Computed values

[HSE] Ba1 Cr1 O4 Sr1(010) surface [P2₁/m], 14.4 Å slab: magnetic moment per atom = 0.29 μ_B/atom